formula, functional, forward activation barrier from the adsorbed reactant [eV]
COOH* → CO* + OH* on D0₂₃ ZrAl3(110) (Al-terminated), RPBE//rev-vdW-DF2, 1.05